Compound; Space group; System; Theory; Result
Ti₂AgAu; P2/m, monoclinic; superlattice period 2 + 2; DFT (r2SCAN); "density of states within about 0.4 eV of the Fermi energy 0.746 states/eV per atom; spin polarization ratio near the Fermi energy 14.32 %; largest local spin magnetic moment μ_spin 1.071 Bohr magnetons"
NbVReMoB₄; Amm2, orthorhombic; superlattice period 2 + 2; DFT-PBEsol; density of states within about 0.4 eV of the Fermi energy 0.432 states/eV per atom
Ir₃Si₂; P-3m1, trigonal; -; DFT (LDA); density of states within about 0.4 eV of the Fermi energy 0.220 states/eV per atom
CoIrAl₂; P4/mmm, tetragonal; superlattice period 4 + 4; DFT-PBEsol; "density of states within about 0.4 eV of the Fermi energy 0.357 states/eV per atom; spin polarization ratio near the Fermi energy 8.29 %; largest local spin magnetic moment μ_spin 0.280 Bohr magnetons"